First-principles data

gas-phase ligand exchange Ir(acac)(CO)2 + AlCl3 → IrCl(CO)2 + Al(acac)Cl2, acac: acetylacetonate
functional: transition-state theory with Eckart tunneling on ωB97M-V//ωB97X-D3(BJ)
remark: not checked against measurements; in ωB97M-V at 300 °C it's limited by collisions, so only an upper bound; overstated, as the saddle lies below the reactants
log10 of the reaction probability per collision (100 °C, high-pressure limit): 0.0
log10 of the reaction probability per collision (200 °C, high-pressure limit): 0.0
log10 of the reaction probability per collision (300 °C, high-pressure limit): 0.0
log10 of the reaction probability per collision (400 °C, high-pressure limit): -0.1

bare W(110), reaction Mo(PhEt)2 → C16H19Mo* + H* (by C-H scission; Mo(PhEt)2 = bis(ethylbenzene)molybdenum) at a full inhibitor layer of aniline (bound by aniline → C6H6N* + ½ H2; 2.0 per nm²), less one molecule per cell,, 1.48 nm² cell, gas at 10 Pa
functional: transition-state theory on rev-vdW-DF2//r2SCAN+rVV10
remark: not checked against measurements; a structure isn't fully relaxed; with estimated vibrations
log10 of the reaction probability per collision (250 °C): 0.0

TiN (100), bare, reaction MoOF4 → MoOF3* + F* at a full inhibitor layer of aniline (bound by aniline → C6H6N* + ½ H2; 4.5 per nm²), 1.78 nm² slab cell, gas phase at 10 Pa
functional: transition-state theory on rev-vdW-DF2//r2SCAN+rVV10
remark: not checked against measurements; from a constrained structure, not a true saddle; the inhibitors move aside, over an unknown barrier; the top may be a constrained point on the way into the layer; with estimated vibrations
log10 of the reaction probability per collision (400 °C): -10.4

amorphous WO3 with 4.1 OH per nm² (a model of tungsten's native oxide), reaction O-H* + HfCp(OMe)3 → O-Hf(C5H5)(OMe)2* + MeOH (HfCp(OMe)3 = (cyclopentadienyl)trimethoxohafnium), 1.46 nm² cell, gas at 10 Pa
functional: transition-state theory on ωB97M-V//r2SCAN+rVV10
remark: r2SCAN+rVV10 missed its lab check on sticking probabilities; an upper limit; no saddle was found; one patch of a glass that a learned potential made
log10 of the reaction probability per collision (250 °C): 0.0

the gas-phase ligand exchange IrF6 + Zn(C2H5)2 → Ir(C2H5)F5 + Zn(C2H5)F
functional: transition-state theory with Eckart tunneling on ωB97M-V//ωB97X-D3(BJ)
remark: not checked against measurements; in ωB97M-V at 300 °C it's limited by collisions, so only an upper bound; one step's saddle wasn't found in DFT; overstated, as the saddle lies below the reactants; the pair may be trapped as a complex; strong spin-orbit coupling is left out
log10 of the reaction probability per collision (100 °C, high-pressure limit): 0.0
log10 of the reaction probability per collision (200 °C, high-pressure limit): 0.0
log10 of the reaction probability per collision (300 °C, high-pressure limit): 0.0
log10 of the reaction probability per collision (400 °C, high-pressure limit): 0.0

abstraction reaction MoO₂Cl₂ + H → MoO₂Cl + HCl in the gas phase
functional: transition-state theory with Eckart tunneling on ωB97M-V//ωB97X-D3(BJ)
remark: not checked against measurements; a lower saddle may exist
log10 of the reaction probability per collision (100 °C, high-pressure limit): -4.7
log10 of the reaction probability per collision (200 °C, high-pressure limit): -4.2
log10 of the reaction probability per collision (300 °C, high-pressure limit): -3.8
log10 of the reaction probability per collision (400 °C, high-pressure limit): -3.5

gas-phase oxidative addition Ir(MeCp) + CH4 → IrH(MeCp)(CH3)
functional: transition-state theory with Eckart tunneling on ωB97M-V//ωB97X-D3(BJ)
remark: this method missed its lab check on rates; a lower saddle may exist; one step's saddle wasn't found in DFT; needs a change of spin, so may be far slower; overstated, as the saddle lies below the reactants; may be far slower at low pressure; strong spin-orbit coupling is left out
log10 of the reaction probability per collision (100 °C, singlet path, high-pressure limit): 0.0
log10 of the reaction probability per collision (200 °C, singlet path, high-pressure limit): -0.1
log10 of the reaction probability per collision (300 °C, singlet path, high-pressure limit): -0.5
log10 of the reaction probability per collision (400 °C, singlet path, high-pressure limit): -0.9

gas-phase reaction CH3C(O)OH + cyclo[OSiH2OSiH2OSiH2] → CH3C(O)OSiH2OSiH2OSiH2OH, second reactant: a molecular model of a siloxane ring of three Si; surface modeled: silica
functional: transition-state theory with Eckart tunneling on ωB97M-V//ωB97X-D3(BJ)
remark: not checked against measurements
log10 of the reaction probability per collision (100 °C, high-pressure limit): -13.1
log10 of the reaction probability per collision (200 °C, high-pressure limit): -11.6
log10 of the reaction probability per collision (300 °C, high-pressure limit): -10.5
log10 of the reaction probability per collision (400 °C, high-pressure limit): -9.7

Cu(111) (clean surface), reaction C6H4N3* + H2O → benzotriazole + OH* at a full inhibitor layer of benzotriazole (bound by benzotriazole → C6H4N3* + ½ H2; 4.7 per nm²), 1.48 nm² slab cell, gas phase at 10 Pa
functional: transition-state theory on rev-vdW-DF2//r2SCAN+rVV10
remark: r2SCAN+rVV10 missed its lab check on layers' densities and losses
log10 of the reaction probability per collision (250 °C): -5.4

gas-phase reaction HfCl4 + SiH3OSiOSiH3 → Hf(SiCl(OSiH3)2)Cl3, second reactant: a molecular model of a twofold Si, which is a silylene; surface modeled: silica
functional: transition-state theory with Eckart tunneling on ωB97M-V//ωB97X-D3(BJ)
remark: not checked against measurements; overstated, as the saddle lies below the reactants
log10 of the reaction probability per collision (100 °C, high-pressure limit): -1.7
log10 of the reaction probability per collision (200 °C, high-pressure limit): -2.7
log10 of the reaction probability per collision (300 °C, high-pressure limit): -3.3
log10 of the reaction probability per collision (400 °C, high-pressure limit): -3.7

Ru(0001) (clean surface), reaction [C2H5O]* + MoCl5 → Cl* + [C2H5O]MoCl4 at a full inhibitor layer of ethanol (bound by EtOH → C2H5O* + ½ H2; 5.7 per nm²), 1.57 nm² slab cell, gas phase at 10 Pa
functional: transition-state theory on optB88-vdW//r2SCAN+rVV10
remark: not checked against measurements; a lower path may exist; from a constrained structure, not a true saddle; the products lie above the transition state; the top may be a constrained point on the way into the layer; with estimated vibrations
log10 of the reaction probability per collision (400 °C): -0.7

gas-phase reaction HfCl₄ + H₂O₂ → Hf(OOH)Cl₃ + HCl
functional: transition-state theory with Eckart tunneling on ωB97M-V//ωB97X-D3(BJ)
remark: this method missed its lab check on rates
log10 of the reaction probability per collision (100 °C, high-pressure limit): -4.6
log10 of the reaction probability per collision (200 °C, high-pressure limit): -4.6
log10 of the reaction probability per collision (300 °C, high-pressure limit): -4.6
log10 of the reaction probability per collision (400 °C, high-pressure limit): -4.6

Pt(111) (clean surface), reaction [C2H3O2]* + MoCl5 → Cl* + [C2H3O2]MoCl4* at a full inhibitor layer of acetic acid (bound by AcOH → C2H3O2* + ½ H2; 7.2 per nm²), 1.67 nm² slab cell, gas phase at 10 Pa
functional: transition-state theory on optB88-vdW//r2SCAN+rVV10
remark: not checked against measurements; an unconfirmed saddle; each molecule is taken to wait as the bound ion; with estimated vibrations
log10 of the reaction probability per collision (400 °C): -15.9

gas-phase addition of HCl to WOCl₄ to form W(OH)Cl₅
functional: transition-state theory with Eckart tunneling on ωB97M-V//ωB97X-D3(BJ)
remark: not checked against measurements; may be far slower at low pressure
log10 of the reaction probability per collision (100 °C, high-pressure limit): -17.1
log10 of the reaction probability per collision (200 °C, high-pressure limit): -14.4
log10 of the reaction probability per collision (300 °C, high-pressure limit): -12.6
log10 of the reaction probability per collision (400 °C, high-pressure limit): -11.3

gas-phase reaction H2O + Si(OH)3(Si(OH)3) → SiH(OH)3 + Si(OH)4, second reactant: a molecular model of an oxygen vacancy, which is an Si-Si bond; surface modeled: silica
functional: transition-state theory with Eckart tunneling on ωB97M-V//ωB97X-D3(BJ)
remark: not checked against measurements
log10 of the reaction probability per collision (100 °C, high-pressure limit): -21.9
log10 of the reaction probability per collision (200 °C, high-pressure limit): -18.4
log10 of the reaction probability per collision (300 °C, high-pressure limit): -16.1
log10 of the reaction probability per collision (400 °C, high-pressure limit): -14.4

Mo(110) (clean surface), reaction MoOF4 → MoOF3* + F* at a full inhibitor layer of acetylacetone (enol) (bound by Hacac → C5H7O2* + ½ H2; 3.3 per nm²), less one molecule per cell,, 1.54 nm² slab cell, gas phase at 10 Pa
functional: transition-state theory on optB88-vdW//r2SCAN+rVV10
remark: not checked against measurements; an upper limit; its electronic state is in doubt; with estimated vibrations
log10 of the reaction probability per collision (400 °C): 0.0

a-Al₂O₃ slab with 7.2 surface OH per nm², reaction Mo(CO)6 → Mo(CO)5* + CO at a full inhibitor layer of iodoethane (bound by EtI + H* → C2H5* + HI; 4.5 per nm²), 1.11 nm² slab cell, gas phase at 10 Pa
functional: transition-state theory on ωB97M-V//r2SCAN+rVV10
remark: not checked against measurements; no saddle was found; one patch of a glass that a learned potential made; the products lie above the transition state; the slab has a lower form; with estimated vibrations
log10 of the reaction probability per collision (250 °C): -16.1

ligand-exchange pathway from PtCl₂(CO)₂ + BH₃ to PtHCl(CO)₂ + BH₂Cl in the gas phase
functional: transition-state theory with Eckart tunneling on ωB97M-V//ωB97X-D3(BJ)
remark: not checked against measurements; overstated, as the saddle lies below the reactants
log10 of the reaction probability per collision (100 °C, high-pressure limit): -2.8
log10 of the reaction probability per collision (200 °C, high-pressure limit): -3.2
log10 of the reaction probability per collision (300 °C, high-pressure limit): -3.4
log10 of the reaction probability per collision (400 °C, high-pressure limit): -3.5

the gas-phase reaction HF + SiH(NH2)3 → H2 + SiF(NH2)3, second reactant: a molecular model of a hydride on nitride; surface modeled: silicon nitride
functional: transition-state theory with Eckart tunneling on ωB97M-V//ωB97X-D3(BJ)
remark: not checked against measurements
log10 of the reaction probability per collision (100 °C, high-pressure limit): -15.7
log10 of the reaction probability per collision (200 °C, high-pressure limit): -13.4
log10 of the reaction probability per collision (300 °C, high-pressure limit): -11.9
log10 of the reaction probability per collision (400 °C, high-pressure limit): -10.8

ligand-exchange pathway from MoBr₄ + Si₂H₆ to MoHBr₃ + SiH₃SiH₂Br in the gas phase
functional: transition-state theory with Eckart tunneling on ωB97M-V//ωB97X-D3(BJ)
remark: not checked against measurements
log10 of the reaction probability per collision (100 °C, high-pressure limit): -17.7
log10 of the reaction probability per collision (200 °C, high-pressure limit): -14.9
log10 of the reaction probability per collision (300 °C, high-pressure limit): -13.1
log10 of the reaction probability per collision (400 °C, high-pressure limit): -11.8

amorphous TiO2 with 4.1 OH per nm², reaction O-H* + Hf(OiPr)4 → O-Hf(OiPr)3* + iPrOH (Hf(OiPr)4 = tetraisopropoxohafnium), 1.46 nm² cell, gas at 10 Pa
functional: transition-state theory on optB88-vdW//r2SCAN+rVV10
remark: r2SCAN+rVV10 missed its lab check on sticking probabilities; no saddle was found; one patch of a glass that a learned potential made; the path is probably at a poor site
log10 of the reaction probability per collision (250 °C): 0.0

gas-phase reaction WF6 + cyclo[NHSiH2NHSiH2] → W(NHSiH2NHSiH2F)F5, second reactant: a molecular model of a silazane ring of two Si; surface modeled: silicon nitride
functional: transition-state theory with Eckart tunneling on ωB97M-V//ωB97X-D3(BJ)
remark: not checked against measurements; a structure keeps a stray imaginary mode; overstated, as the saddle lies below the reactants
log10 of the reaction probability per collision (100 °C, high-pressure limit): -5.7
log10 of the reaction probability per collision (200 °C, high-pressure limit): -5.8
log10 of the reaction probability per collision (300 °C, high-pressure limit): -5.8
log10 of the reaction probability per collision (400 °C, high-pressure limit): -5.8

a-SiO₂ slab with 4.1 surface OH per nm², reaction O-H* + Ru(EtCp)(NC4H4) → O-Ru(EtCp)* + pyrrole (Ru(EtCp)(NC4H4) = (ethylcyclopentadienyl)(pyrrolyl)ruthenium) at a full inhibitor layer of bis(dimethylamino)dimethylsilane (bound by SiMe2(NMe2)2 + H* → SiC4H12N* + C2H7N; 2.1 per nm²), less one molecule per cell,, 1.45 nm² slab cell, gas phase at 10 Pa
functional: transition-state theory on ωB97M-V//r2SCAN+rVV10
remark: not checked against measurements; no saddle was found; one patch of a glass that a learned potential made; the products lie above the transition state; the reference layer relaxed to a lower form; the slab has a lower form; with estimated vibrations
log10 of the reaction probability per collision (250 °C): -12.0

gas-phase silylation SiH2Cl2 + SiH2Cl2 → SiHCl2SiHCl2 + H2
functional: transition-state theory with Eckart tunneling on ωB97M-V//ωB97X-D3(BJ)
remark: not checked against measurements
log10 of the reaction probability per collision (100 °C, high-pressure limit): -43.3
log10 of the reaction probability per collision (200 °C, high-pressure limit): -35.3
log10 of the reaction probability per collision (300 °C, high-pressure limit): -29.9
log10 of the reaction probability per collision (400 °C, high-pressure limit): -26.2